{"compound": "alpha-aluminum oxide", "space_group": "R-3c", "system": "yttrium–titanium defect pair (YAl–TiAl)", "method": "r²SCAN", "transition level above valence band (+2/+1) [eV]": -0.42, "transition level above valence band (+1/0) [eV]": 3.73, "transition level above valence band (0/-1) [eV]": 5.27, "transition level above valence band (-1/-2) [eV]": 7.05}
{"compound": "h-boron nitride", "space_group": "P6_3/mmc", "system": "substitutional magnesium on the boron site (MgB)", "method": "HSE06", "transition level above valence band (+1/0) [eV]": 0.98, "transition level below conduction band (+1/0) [eV]": 4.57, "transition level above valence band (0/-1) [eV]": 1.85, "transition level below conduction band (0/-1) [eV]": 3.70}
{"compound": "bytízite (Cu3SbSe3)", "system": "copper vacancy defect (VCu), 4c lattice site at (0.21, 0.25, 0.05) in reduced coordinates", "method": "r²SCAN with HSE06 band edges", "transition level above valence band (0/-1) [eV]": 0.03, "transition level below conduction band (0/-1) [eV]": 1.29}
{"compound": "ternary skutterudite Rh2Ge3Se3", "system": "substitutional fluorine on the selenium site (FSe), 18f site at (0.02, 0.19, 0.33)", "method": "r²SCAN with HSE06 band edges", "transition level above valence band (+1/-1) [eV]": 0.61, "transition level below conduction band (+1/-1) [eV]": 0.36}
{"compound": "Sr4RhTaO8", "space_group": "Cmmm", "system": "O vacancy, site 4i at 0 0.16 0", "method": "HSE06", "remark": "further charges may be stable", "transition level above valence band (+2/+1) [eV]": 0.75, "transition level below conduction band (+2/+1) [eV]": 2.75, "transition level above valence band (+1/0) [eV]": 1.51, "transition level below conduction band (+1/0) [eV]": 1.99}
{"compound": "trigonal tellurium", "system": "substitutional nitrogen (NTe)", "method": "r²SCAN+rVV10 with HSE06 band edges", "transition level above valence band (0/-1) [eV]": 0.00, "transition level below conduction band (0/-1) [eV]": 0.60}
{"compound": "Ba5Si2N6", "space_group": "P2_12_12_1", "system": "antisite nitrogen on the silicon sublattice (NSi), on the 4a site, fractional coordinates 0.19, 0.38, 0.15", "method": "DD-RSH-CAM", "transition level above valence band (+1/-1) [eV]": 1.62, "transition level below conduction band (+1/-1) [eV]": 1.22, "transition level above valence band (-1/-3) [eV]": 2.61, "transition level below conduction band (-1/-3) [eV]": 0.22}
{"compound": "Li6NBr3", "space_group": "Ibca", "system": "C on N's site, site 8a at 0 0 0", "method": "HSE06", "transition level above valence band (+1/0) [eV]": 1.22, "transition level below conduction band (+1/0) [eV]": 2.26, "transition level above valence band (0/-1) [eV]": 2.57, "transition level below conduction band (0/-1) [eV]": 0.92}
{"compound": "PbFCl-type NdSF", "system": "substitutional phosphorus on the sulfur site (PS)", "method": "r²SCAN with HSE06 band edges", "remark": "4f levels left out", "transition level above valence band (+3/+1) [eV]": 0.79, "transition level below conduction band (+3/+1) [eV]": 1.37, "transition level above valence band (+1/0) [eV]": 1.27, "transition level below conduction band (+1/0) [eV]": 0.88, "transition level above valence band (0/-1) [eV]": 1.36, "transition level below conduction band (0/-1) [eV]": 0.79}
{"compound": "CaCuSb", "space_group": "P63/mmc", "system": "Nd on Ca's site", "method": "r²SCAN with HSE06 band edges", "remark": "4f levels left out", "transition level above valence band (+1/0) [eV]": 0.12, "transition level below conduction band (+1/0) [eV]": 0.18}
{"compound": "Ca4As3", "space_group": "Pbam", "system": "calcium vacancy defect (VCa), site multiplicity 8, Wyckoff letter i, coordinates 0.09, 0.74, 0.27", "method": "r²SCAN+rVV10 with HSE06 band edges", "remark": "further charges may be stable", "transition level above valence band (+2/0) [eV]": 0.09, "transition level below conduction band (+2/0) [eV]": 1.04, "transition level above valence band (0/-2) [eV]": 0.51, "transition level below conduction band (0/-2) [eV]": 0.61}
{"compound": "AgMg2InTe4", "space_group": "I-42m", "system": "Sm on Ag's site", "method": "r²SCAN+rVV10 with HSE06 band edges", "remark": "further charges may be stable; 4f levels left out", "transition level above valence band (+2/+1) [eV]": 1.45, "transition level below conduction band (+2/+1) [eV]": 0.61, "transition level above valence band (+1/0) [eV]": 1.88, "transition level below conduction band (+1/0) [eV]": 0.18}